| Formula | Case | Theory | Remark | Result |
|---|---|---|---|---|
| amorphous ternary oxide containing indium and gallium in a mole ratio of 1 to 5 | Ga atom (bonded to 4 O and 1 H; to 5 O without the defect; 1.74 Å from the defect) at an O vacancy with one H 2.9 Å away (charge -1; as H on metal; the missing O was bonded to 4 Ga; the metals nearest to the vacant site are Ga at 1.4 Å, Ga at 1.5 Å, Ga at 2.4 Å, Ga at 3.5 Å and Ga at 3.8 Å) | r2SCAN | such values missed their lab check; a learned potential made the glass; metals trap two of the electrons, and in HSE06 such forms are almost never as stable as charge +1 | ⁷¹Ga C_Q 19.1 MHz; asymmetry parameter η of the electric field gradient tensor 0.24 |
| amorphous ternary oxide containing indium and gallium in a mole ratio of 1 to 2 | Ga atom (bonded to 4 O; 2.94 Å from the defect) at interstitial H (charge -1; as H on metal; nearest metals In at 1.8 Å, In at 2.0 Å, Ga at 2.7 Å, Ga at 2.9 Å and Ga at 3.0 Å) | r2SCAN | such values missed their lab check; a learned potential made the glass; usually not the lowest form at this charge | ⁷¹Ga C_Q 15.7 MHz; asymmetry parameter η of the electric field gradient tensor 0.84 |
| amorphous ternary oxide containing gallium and zinc in a mole ratio of 2 to 1 | Ga atom (bonded to 4 O; 3.96 Å from the defect) at interstitial H (charge -1; as H on metal; nearest metals Ga at 1.6 Å, Zn at 1.8 Å, Ga at 3.0 Å, Ga at 3.1 Å and Ga at 3.2 Å) | r2SCAN | such values missed their lab check; a learned potential made the glass; usually not the lowest form at this charge; includes a lasting rearrangement of the glass | ⁷¹Ga C_Q 17.8 MHz; asymmetry parameter η of the electric field gradient tensor 0.37 |
| amorphous ternary oxide containing gallium and zinc in a mole ratio of 1 to 1 | Ga atom (bonded to 3 O and 1 H; to 4 O without the defect; 1.71 Å from the defect) at an O vacancy holding two H (charge +2; as one H on metal and a hydroxyl; the missing O was bonded to 2 Ga and 1 Zn; nearest metals Ga at 1.7 Å, Ga at 1.9 Å, Zn at 2.3 Å, Zn at 2.7 Å and Ga at 3.4 Å) | HSE06 on r2SCAN geometries | such values missed their lab check; a learned potential made the glass | ⁷¹Ga C_Q 34.4 MHz |
| amorphous Ga-Zn oxide (Ga:Zn = 5:1) | Ga atom (bonded to 5 O; to 4 O without the defect; 3.43 Å from the defect) at interstitial H (charge -1; as a hydroxyl; nearest metals Ga at 2.4 Å, Ga at 2.5 Å, Ga at 2.8 Å, Ga at 3.0 Å and Ga at 3.2 Å) | HSE06 on r2SCAN geometries | such values missed their lab check; a learned potential made the glass; metals trap two of the electrons; includes a lasting rearrangement of the glass | ⁷¹Ga C_Q 26.4 MHz |
| non-crystalline Ga2O3 | Ga atom (neighbours O at 1.83, 1.86 and 1.87 Å; H at 1.63 Å; nearest metal Ga at 3.09 Å; 1.63 Å from the defect) at interstitial H (charge -1; as H on metal; nearest metals Ga at 1.6 Å, Ga at 1.8 Å, Ga at 3.3 Å, Ga at 3.3 Å and Ga at 3.4 Å) | LAK on r2SCAN geometries | such values missed their lab check; a learned potential made the glass; usually not the lowest form at this charge | ⁷¹Ga C_Q 14.6 MHz; asymmetry parameter η of the electric field gradient tensor 0.42 |